crystal; space group; method; result
lithium indium diphosphate (LiInP2O7); P21, monoclinic; r2SCAN shifted to the HSE06 gap; "index of refraction at 589 nm for light polarized 40° from the c-axis 1.60; refractive index at 589 nm in a direction 20° from the a axis 1.61; index of refraction along b at a wavelength of 589 nm 1.62"
BBiCrO5; C2/c, monoclinic; r2SCAN+U; "magnitude of C_Q(Cr) 32.6 MHz; highest nuclear quadrupole resonance frequency of chromium 17.0 MHz; zz component of the B electric-field-gradient tensor in its principal axis system 0.16 ×10²¹ V/m²; EFG asymmetry (B) 0.03; magnitude of C_Q(B) 0.160 MHz; highest nuclear quadrupole resonance frequency of boron 0.080 MHz"
La4AsP2Te; P2/m; r2SCAN+rVV10; "La 5d partial density of states at the Fermi level per eV per La atom 0.40; La 4f partial density of states at the Fermi level per eV per La atom 0.054; As 4s partial density of states at the Fermi level per eV per As atom 0.001; As 4p partial density of states at the Fermi level per eV per As atom 0.077; P 3p partial density of states at the Fermi level per eV per P atom 0.056; Te 5s partial density of states at the Fermi level per eV per Te atom 0.001"
AgAl2Ga8; P4/mmm, tetragonal; r²SCAN; "single-crystal elastic constant C11 85.6 GPa; single-crystal elastic constant C12 55.1 GPa; single-crystal elastic constant C13 58.7 GPa; single-crystal elastic constant C33 72.9 GPa; single-crystal elastic constant C44 -0.2 GPa; single-crystal elastic constant C66 16.9 GPa"
SrPtSb2; Cmcm; r2SCAN+rVV10; bulk modulus 71 GPa
La3NS3; Pnma, orthorhombic; r²SCAN; "hole mass along the b-axis 1.5 m_e; hole eff. mass (a direction) 2.4 m_e; hole effective mass along c 9.6 m_e"
AgK5O2Te; P4/mmm, tetragonal; r2SCAN+rVV10; "bandgap pressure coefficient α_P -31.9 meV/GPa; computed ∂E_g/∂(ln V) 0.82 eV; computed rate of change of the minimum vertical gap with the natural logarithm of volume 0.59 eV; bulk modulus 25.7 GPa"
Cl6MnPbTl; P1, triclinic; r2SCAN+U+rVV10; ⟨μ_spin(Mn)⟩ including induced moments 4 μB